DFT results

Compound & Symmetry & System & Functional & Remark & Computed band gap E$_g$ [eV] \\
\hline
In2PAs & P-4m2 & +0.75% uniaxial strain along [001] & PBEsol & doubtful: the gap is so narrow that the bands may be crossed or inverted & 0.03 \\